Simulation summary

Compound  Symmetry  Functional  Bulk modulus B_0 [GPa]
CuNi₂Zr  I4̄m2  PBEsol  176
Sn₃InLu₂O₆  C2/m  PBEsol  114
CuPdLa₂Ge₂  P6̄m2  SevenNet-0 (machine-learned potential)  75
Zn₈S₃SeTe₄  P3m1  PET-OMat-S (machine-learned potential)  50
AuSr₂As  R3̄m  PET-OMat-S (machine-learned potential)  28
Ti4AuInN2  P-6m2  PBEsol  170
Ti₃ZrN₂S₂  P3m1  SevenNet-0 (machine-learned potential)  178
BeMn₃Ta₂  R3̄m  MACE-MPA-0 (machine-learned potential)  192
PtZrBa  P4/nmm  HSE06  48
Sc3Pt2  P-3m1  HSE06  117
Al₂WTa  Pm  r²SCAN  184
Mn₅Ge  P3̄m1  PBEsol  187
BiIrZr  F4̄3m  LDA  157
GaAlNb₈Ge₂  P422  PBEsol  185
ZnHgCdSe₃  Cm  PBEsol  55
Fe₄Ca₂B₄ON  Cmmm  PBEsol  192
SnMgN₂  I4̄2d  r²SCAN  135
AuNaK₂O  P4/mmm  PBEsol  25
Rh₃NiRu₄P₄  P4̄3m  HSE06  264
AlNaTe₂  I4̄2d  PET-MAD-S 1.6 (machine-learned potential)  24
Au₂PtCa  P4/mmm  PBEsol  129
Zn₃HfMg₂  P4/mmm  PBEsol  73
CaSrN₂H  P1̄  PET-OMat-S (machine-learned potential)  46
In₂AuAgZr₈  C2/m  PBEsol  105